Computed values

crystal	case	functional	workfunction [eV]
Au (gold)	film, in (111) orientation,, ≈9 Å thick, Au → Fe substitution at the outermost Au sites	GGA-PBE	5.01